Calculated properties

an 8-layer stack of MoS2 in AbA BcB CaC AbA BcB CaC AbA BcB stacking, sites lettered from the bottom, anions in capitals
functional: r2SCAN+rVV10
interplanar spacing across the van der Waals gap between layers 7 and 8 from the bottom: 3.096 Å

8-layer 3R-WSe₂ (AbA BcB CaC AbA BcB CaC AbA BcB), sites lettered from the bottom, anions in capitals
functional: r2SCAN+rVV10
interplanar spacing across the van der Waals gap between layers 7 and 8 from the bottom: 3.281 Å